DFT results

1. C18H12N2O4 [P-1]: r2SCAN+rVV10 shear modulus 5.9 GPa, Young's modulus 15.3 GPa, Poisson ratio 0.29, density 1.47 g/cm³, hydrostatic bulk modulus 9.7 GPa, universal anisotropy index 4.6
2. V3OI7 [P3m1]: r2SCAN+U+rVV10 hole mass (in the ab plane) 0.50 m_e, hole mass (along c) 14 m_e
3. Fe₂I₈Pt [C2/m]: r2SCAN+U+rVV10 electrons per atom (filled shells, Fe 3d) 6.1, band centre from the valence band top (filled shells, Fe 3d) -5.60 eV, electrons per atom (filled shells, Pt 5d) 8.9, band centre from the valence band top (filled shells, Pt 5d) -1.99 eV, electrons per atom (filled shells, I 5p) 5.3, band centre from the valence band top (filled shells, I 5p) -1.95 eV
4. Ga₃In₂Sr₃ [Cmcm]: r²SCAN mean Bader basin volume (Sr) 21.5 Å³, mean Bader basin volume (In) 31.6 Å³, mean Bader basin volume (Ga) 31.2 Å³
5. K3Pr2HoTe6 [C2/m]: r2SCAN+rVV10 mean Bader charge (K) 0.79 e, mean Bader charge (Pr) 1.79 e, mean Bader charge (Ho) 1.81 e, mean Bader charge (Te) -1.30 e
6. AuBa₄Rh [P2₁/c]: r²SCAN nearest neighbours (Ba–Rh) 3.01 Å, nearest neighbours (Ba–Au) 3.25 Å
7. La₂MgPt₄Si₃ [P4̄m2]: r²SCAN states at Fermi level with spin-orbit coupling 0.41 per eV per atom, cohesive energy with spin-orbit coupling 5.52 eV/atom
8. BiCa₃Pd₈ [R3m]: r²SCAN nearest neighbours (Pd–Pd) 2.69 Å, nearest neighbours (Pd–Bi) 2.96 Å, nearest neighbours (Ca–Pd) 3.07 Å
9. MnNiPtZn [I4̄m2]: r²SCAN (remark: metallic, and in good metals electrons carry most of the heat) bulk over shear modulus 2.47, longitudinal sound speed 4.75 km/s, transverse sound speed 2.44 km/s, mean sound speed 2.73 km/s, Debye temperature 344 K, minimum lattice thermal conductivity 0.96 W/(m K)
10. CdPd₂Pt [Cmmm]: r²SCAN permittivity at 633 nm (ε1) -11, permittivity at 633 nm (ε2) 17
11. As₃FSr₅ [I4/mcm]: r2SCAN+rVV10 mean Bader charge (Sr) 1.41 e, mean Bader charge (As) -2.05 e, mean Bader charge (F) -0.90 e
12. Ir₂OTi₄ [Fd3̄m]: r²SCAN magnetisation 0.075 T, spin polarisation at Fermi level -26 %
13. PdSe₂ [Pbcn]: r²SCAN interband ε2 (3 eV) 8.4, interband ε2 (5 eV) 4.9
14. Ti2TaPd3 [Cmmm]: r²SCAN field gradient Vzz (Ti) 0.29 ×10²¹ V/m², field gradient's asymmetry (Ti) 0.86, quadrupole coupling size (Ti) 1.76 MHz, highest NQR line (Ti) 0.347 MHz, field gradient Vzz (Ta) -2.50 ×10²¹ V/m², field gradient's asymmetry (Ta) 0.85
15. CsF₆K₂Rb₃ [C2/m]: r²SCAN distance to the next valence band 0.00 eV
16. B₄MoRh₂ [Immm]: r²SCAN elastic constant (C44) 140 GPa, elastic constant (C55) 177 GPa, elastic constant (C66) 138 GPa
17. Ti4TaPd3 [Pmmm]: r²SCAN mean Bader basin volume (Ti) 10.9 Å³, mean Bader basin volume (Ta) 22.0 Å³, mean Bader basin volume (Pd) 20.8 Å³
18. B₄Co₄TaY [P4/mmm]: r²SCAN field gradient Vzz (Y) -7.62 ×10²¹ V/m², field gradient's asymmetry (Y) 0.00, field gradient Vzz (Ta) -23.9 ×10²¹ V/m², field gradient's asymmetry (Ta) 0.00, quadrupole coupling size (Ta) 1834 MHz, highest NQR line (Ta) 393 MHz
19. AuPrSn [P6₃mc]: r²SCAN (remark: 4f levels left out) theoretical band gap with spin-orbit coupling 0.00 eV
20. Cs₃NpSn₂Te₆ [C2/m], 119Sn Mössbauer spectrum: r2SCAN+rVV10 isomer shift against CaSnO3 or SnO2 (Sn) 3.27 mm/s, quadrupole splitting (Sn) 0.09 mm/s, field gradient Vzz (Sn) -1.02 ×10²¹ V/m², field gradient's asymmetry (Sn) 0.19
21. eitelite C₂MgNa₂O₆: r²SCAN elastic constant (C11) 186 GPa, elastic constant (C12) 49.2 GPa, elastic constant (C13) 34.0 GPa, elastic constant (C33) 108 GPa, elastic constant (C44) 25.3 GPa, elastic constant (C14) -12.9 GPa
22. BLi₃O₇SiSn [P2₁/m]: r²SCAN mean electron mass 0.58 electron masses
23. C₆HN₂OS₄ [Fdd2]: r2SCAN+rVV10 field gradient Vzz (H) 2.91 ×10²¹ V/m², field gradient's asymmetry (H) 0.11, quadrupole coupling size (H) 0.201 MHz, highest NQR line (H) 0.156 MHz, field gradient Vzz (O) -15.5 ×10²¹ V/m², field gradient's asymmetry (O) 0.21
24. CCrNiSi₂Y₂ [Cm]: r²SCAN magnetisation 0.15 T, spin polarisation at Fermi level -1 %